First-principles data

formula & system & method & remark & vertical PL energy, valence band hole captured by the defect at q = -1 [eV] & optical ionization energy (vertical) for hole detrapping from charge 0 [eV] \\
\hline
baddeleyite-type HfO2 & interstitial iridium atom, N↑ − N↓ equivalent to 1 μB at q = 0 and 0 μB at q = -1, higher-lying local minimum at q = -1 & r2SCAN & one charge is never the lowest (negative U); the host also self-traps holes; such energies were too low in their lab check & 1.88 & 4.40 \\